Calculated properties

crystal & case & method & remark & energy to desorb the etch product [eV] \\
\hline
fluorinated monoclinic HfO2(-111), with 18.3 F per nm² & reaction Hf(OH)* + 3 F* → Hf vacancy + HfF3(OH)(g) at a top Hf atom (originally bonded to 6 F; already out on the surface, 6.3 Å from its lattice site), in a rebuilt form of the surface, 1.31 nm² cell & RPBE//r²SCAN+rVV10 & not checked against measurements; the surface has many rebuilt forms, and lower ones may exist; the surface is metastable, as it has a lower form & 0.00 \\